Crystal & Symmetry & System & Functional & Remark & Result & lab value \\
\hline
WO3 & Cmcm & +2.4% biaxial strain in the (010) plane & HSE06@PBE & - & calculated band gap 2.71 eV & WO3 (P21/c): band gap = 2.8 eV (n-type) \\
Au$_3$Pd$_3$Sn$_2$ & No. 6 & - & PBEsol & - & calculated band gap 0.00 eV & - \\
Ge$_5$C$_3$ & No. 215 & - & LDA & - & formation energy 0.61 eV per atom & - \\
Ga$_2$AlSbAs$_2$ & No. 8 & +1% equibiaxial strain in (001) & LDA & - & hole mass (harmonic mean over directions) 0.101 m_e; energy relative to the unstrained cell 1.845 meV/atom; mean in-plane stress, positive in tension 1.220 GPa & - \\
W$_2$Al & No. 136 & +0.5% equibiaxial strain in (110) & EAM (force field) & - & energy relative to the unstrained cell 1.083 meV/atom; mean in-plane stress, positive in tension 2.102 GPa & - \\
pyrite-type RuS2 & Pa-3 & - & LDA & - & shear modulus (Hill average) 137.5 GPa; Young's modulus (Hill average) 336.9 GPa; elastic constant C11 464.2 GPa; elastic constant C12 74.48 GPa; elastic constant C44 108.5 GPa & - \\
ordered CuIn$_{0.5}$Ga$_{0.5}$S$_2$ & No. 82 & - & PBEsol & - & density 4.640 g/cm³; mean distance to the nearest neighbour 2.309 Å; lattice constant a 5.394 Å; lattice constant c 10.82 Å; mean distance from the S site to its 4 nearest neighbours 2.341 Å & - \\
Li$_2$ZnSnS$_4$ & No. 121 & - & MACE-MPA-0 (machine-learned potential) & without LO-TO splitting & highest zone-center phonon 378 cm⁻¹ & - \\
ordered Ge$_{0.5}$Si$_{0.5}$O$_2$ & No. 82 & - & LDA & doubtful: it includes the strain energy of another functional's geometry & formation energy -2.41 eV per atom & - \\
CoNiRuSi$_6$ & No. 44 & - & revPBE & - & density of states within about 0.2 eV of the Fermi level 0.341 states/eV per atom & - \\
Pb$_2$CuH$_6$ & No. 139 & - & LDA & - & volume 10.2 Å³ per atom & - \\
ZrMn$_2$ & No. 194 & in the TiMn$_2$ lattice & PBEsol & - & mean distance to the nearest neighbour 2.454 Å; mean distance from the Zr site to its 16 nearest neighbours 2.779 Å & - \\
ordered Mg$_{0.5}$Hg$_{0.5}$S & No. 160 & -3.6% equibiaxial strain in (0001) & GW (G₀W₀@PBEsol) & - & calculated band gap 1.54 eV & - \\
CaCdZnSe$_3$ & No. 156 & - & HSE06@PBE & - & calculated smallest direct gap 1.858 eV & - \\
greenockite (cadmium sulphide) & - & - & SevenNet-l3i5+D3(BJ) (machine-learned potential) & - & formation energy -0.68 eV per atom & formation enthalpy = -161.9 kJ/mol (single crystal, 298 K) \\
Sn$_3$S$_5$Se & No. 156 & uniaxial [0001] strain of +3%, laterally clamped & HSE06@PBE & - & calculated band gap 1.43 eV & - \\